DFT results

CH3CH2I* dissociation to C2H5* + I* on CH2CHCH2/Ru(0001) with 2.9 CH2CHCH2 species/nm², surface cell area 1.02 nm²
functional: r²SCAN+rVV10//rev-vdW-DF2
remark: the same calculation in rev-vdW-DF2 missed its lab check on clean surfaces' barriers; the program warned about an electronic state; any barrier to entering the layer is left out
energy of the transition state relative to the gas-phase reactant: -1.25 eV

α-Bi2Se3, O_i defect, at the chemical-potential limit giving the lowest formation energy, Δμ(O) = -1.69 eV (elemental reference)
functional: r²SCAN+rVV10 with HSE06 band edges
remark: a lower state may be missing; not checked against measurements
formation energy with Fermi level at valence band top (charge 0): 1.50 eV
formation energy with Fermi level at valence band top (charge -2): 2.48 eV
formation energy with Fermi level in mid gap: 1.50 eV

rutile TiO2 (space group P42/mnm), Tc on Ti's site, net spin 1 μB at charge +2 and 2 μB at charge +1
functional: DFT (r2SCAN)
remark: depends on the cell's size
mass-weighted displacement ΔQ between the charge states (+2/+1): 2.02 amu^½ Å
largest displacement of an atom between the charge states (+2/+1): 0.10 Å

monoclinic HfO2 (space group P21/c), N on O's site next to Nb on Hf's site, charge +1, spin 1/2, on the O site with 3 Hf at a mean 2.08 Å, about C1 symmetry, nucleus: Hf with 6 O at 2.02 to 2.25 Å and 1 N at 2.23 Å, 2.23 Å from the atom with the most spin
functional: PBEsol on HSE06 geometries
remark: hardly checked against measurements for such a metal; this charge is never the stable one; the isotropic part lacks core polarization
isotropic ¹⁷⁷Hf hyperfine coupling a: -13.1 MHz
axial ¹⁷⁷Hf hyperfine coupling b (A∥ = a + 2b): -0.39 MHz

hydroxylated α-cristobalite SiO2(101) (single silanols, 4.9 OH/nm²), reaction O-AlMe(OiPr)* + OH → O-Al(OiPr)(CH2)* + H2O (hydrogen abstraction by a radical; following O-H* + AlMe2(OiPr) → O-AlMe(OiPr)* + CH4; the grafted Al is bonded to one O and one OH of the surface), 1.63 nm² supercell
functional: HSE06-D3(BJ)//r²SCAN+rVV10
remark: not checked against measurements; no saddle was found
overall barrier (largest rise from any state to a later one, desorption included): 0.92 eV

ZrSi2 (space group Cmcm), vacancy-mediated migration of Ga, Si-site substitution with a V_Si partner, c < a < b setting
functional: PBEsol on r²SCAN geometries
remark: not checked against measurements; activation energies built on it missed their lab check
migration barrier (within the (010) plane): 1.16 eV
upper bound on the migration barrier (in all three dimensions): 1.82 eV
top of the highest hop in which the guest moves (above the lowest guest-vacancy pair): 0.87 eV

additional Cl atom in a-TaC, averaged over the simulated samples
functional: DFT (r2SCAN)
remark: not checked against measurements; a site's energy may be too low, if the glass itself settled; a most stable site has a host atom moved to another place, and a lower one may have been missed; an unconverged hop may be higher; leaves out a cell with no converged saddle; a learned potential made the glass
zero-point correction to the activation energy of diffusion: 0.00 eV

a-InZnO (In:Zn = 1:5), O atom (bonded to 1 In and 2 Zn; to 1 In and 3 Zn without the defect; 1.69 Å from the defect) at interstitial H (charge -1; as a hydroxyl; nearest metals Zn at 2.4 Å, Zn at 2.4 Å, In at 2.6 Å, Zn at 2.7 Å and In at 2.9 Å)
functional: HSE06 on r²SCAN geometries
remark: such values missed their lab check; a learned potential made the glass; it may ionize in a larger cell; metals trap two of the electrons, and in HSE06 such forms are almost never as stable as charge +1
quadrupole coupling C_Q of ¹⁷O: -3.40 MHz

reaction Ru(PF3)2* → Ru(PF3)* + PF3* on Ru/Si-terminated CsCl-type RuSi(110) precovered with 6.2 P per nm², surface cell area 0.97 nm²
functional: optB88-vdW//rev-vdW-DF2
remark: this method puts whole depositions too far uphill; the surface itself rearranges; the layer rearranges into a higher form than its reference, and a lower one may exist
reaction energy (each species adsorbed separately): 0.26 eV

t-HfO2 (P42/nmc) co-doped on the anion sublattice with 1.56% N and 1.56% H, Hf32O62NH cell at its equilibrium lattice parameters
functional: DFT-LDA
remark: the same calculation in r2SCAN+rVV10 missed its lab check
energy relative to the polar Pca21 phase: 65.0 meV per formula unit

(10-10) LaCl3, ligand transfer Cl* + Al(CH3)3 → CH3* + AlCl(CH3)2, which hands CH3 to a top La atom (originally bonded to 8 Cl), 1.96 nm² surface cell
functional: transition-state theory on HSE06-D3(BJ)//r²SCAN+rVV10
remark: r2SCAN+rVV10 missed its lab check on barriers; a lower path may exist; the products lie above the transition state
log10 of the rate of crossing the barrier in s⁻¹ (from the gas at 1 Torr, per free site, 150 °C): -6.5
log10 of the rate of crossing the barrier in s⁻¹ (from the gas at 1 Torr, per free site, 250 °C): -5.5
log10 of the rate of crossing the barrier in s⁻¹ (from the gas at 1 Torr, per free site, 350 °C): -4.7
log10 of the rate constant of crossing the barrier in s⁻¹ (from the adsorbed state, 150 °C): -4.7
log10 of the rate constant of crossing the barrier in s⁻¹ (from the adsorbed state, 250 °C): -1.4
log10 of the rate constant of crossing the barrier in s⁻¹ (from the adsorbed state, 350 °C): 0.8

cubic BN, Si_B-v_B complex, charge +1, spin 3/2, about Cs symmetry, nucleus: B with 4 N at 1.53 to 1.58 Å, 1.53 Å from the atom with the most spin
functional: DD-PBE0 on HSE06 geometries
isotropic ¹¹B hyperfine coupling a: -6.31 MHz
axial ¹¹B hyperfine coupling b (A∥ = a + 2b): 1.13 MHz
quadrupole coupling eQVzz/h of ¹¹B: 0.26 MHz
net spin on the atom (in its Voronoi cell): -0.003 electrons

HfC (space group Fm-3m), vacancy-mediated migration of Y, at a Hf lattice site with a paired Hf vacancy, rich limits bounded by the pure elements or by spontaneously forming vacancies, no competing compounds included
functional: RPBE on r²SCAN geometries
remark: the same calculation in r2SCAN missed its lab check; a lower path may be missing; diffusion in real samples may be far faster
activation energy of diffusion with equilibrium vacancies (Hf-rich): 11.60 eV
activation energy of diffusion with equilibrium vacancies (C-rich): 10.48 eV

wurtzite GaN (space group P63mc), Cd on Ga's site next to S on N's site, charge +1, spin 1/2, about C1 symmetry, nucleus: Ga with 4 N at 1.94 Å, 1.94 Å from the atom with the most spin
functional: DD-PBE0 on HSE06 geometries
remark: the isotropic part lacks core polarization
isotropic ⁶⁹Ga hyperfine coupling a: -84.3 MHz
axial ⁶⁹Ga hyperfine coupling b (A∥ = a + 2b): 1.83 MHz

clean MgO(100) surface, ordered monolayer of the alcohol C4H10O (R-OH → RO* + H*, R = butyl, H* on a surface anion), molecular coverage 3.25 nm⁻², 2 per periodic cell
functional: BEEF-vdW on rev-vdW-DF2 geometries
remark: not checked against measurements; protons moved, so the layer isn't quite the equation's product
reaction energy per molecule (from the uncoated surface and the gas, negative if favourable): -0.75 eV

transfer of one H atom from adsorbed cyclo[CH2CH2CH2CH2CH] to the surface, giving cyclo[CH2CH2CH2CHCH]*, on the aluminum-terminated (100) facet of NiAl
functional: harmonic transition-state theory on optB88-vdW//rev-vdW-DF2
remark: the same calculation in rev-vdW-DF2 missed its lab check on barriers
log10 of the forward rate constant in s⁻¹ (200 °C): 4.5
log10 of the forward rate constant in s⁻¹ (300 °C): 6.0
log10 of the forward rate constant in s⁻¹ (400 °C): 7.1
log10 of the backward rate constant in s⁻¹ (300 °C, per site at unit coverages): 0.7